Calculated properties

Compound; Space group; Case; Method; Result
HfZr4Cu; P4/mmm; on the lattice of HfZr4Ag; r2SCAN meta-GGA; lowest optical phonon at the zone centre (negative if imaginary) 61.19 cm⁻¹
NbCo3Al2; P4/mmm, tetragonal; at p = 5 GPa; HSEsol; lowest optical phonon at the zone centre (negative if imaginary) 148.1 cm⁻¹
Mg4LaZn; P4/mmm, tetragonal; -; r2SCAN meta-GGA; lowest optical phonon at the zone centre (negative if imaginary) 70.47 cm⁻¹
Ag5Zn; Pmmm, orthorhombic; -; DFT-LDA; lowest optical phonon at the zone centre (negative if imaginary) 40.81 cm⁻¹
SiGeO4; Cc; +1.6% biaxial strain in the (001) plane; DFT (PBEsol); "lowest optical phonon at the zone centre (negative if imaginary) 33.28 cm⁻¹; mean electronic relative permittivity 2.455; long-wavelength refractive index (mean over directions) 1.567"
BiMoN3; Cmcm, orthorhombic; (001)-plane biaxial strain: -1%; r2SCAN meta-GGA; lowest optical phonon at the zone centre (negative if imaginary) 19.17 cm⁻¹
ordered Hg0.5Zn0.5Se0.5S0.5; Cc, monoclinic; uniaxial strain ε = +1.2% along [010]; r2SCAN meta-GGA; lowest optical phonon at the zone centre (negative if imaginary) 32.51 cm⁻¹
MgBe5S2Te4; P3m1, trigonal; uniaxial strain ε = +3% along [0001]; r2SCAN meta-GGA; lowest optical phonon at the zone centre (negative if imaginary) 34.75 cm⁻¹